Simulation summary

monoclinic zirconium dioxide (space group P21/c), Se substitutional on O (Se(O)), charge +3, spin 1/2, on the O site with 3 Zr at a mean 2.09 Å, about C1 symmetry, nucleus: Zr with 7 O at 2.03 to 2.30 Å and 1 Se at 3.54 Å, 3.54 Å from the atom with the most spin by PBEsol on HSE06 geometries (remark: this charge is never the stable one) → Voronoi atomic spin population ρ 0.006 electrons
(111)-oriented silicon with hydrogen surface termination outside the reaction site, band of the antisymmetric deformation of SiH3 bonded to Si (4 modes per cell) at the reacting site after the step Si2H6(g) → SiH3* + SiH3* (at two neighbouring top atoms (bare Si and bare Si)), 1.2 nm² surface cell by r2SCAN+rVV10 (remark: not checked against measurements; the product may have lower forms) → out-of-plane IR intensity per cell 0.3 km/mol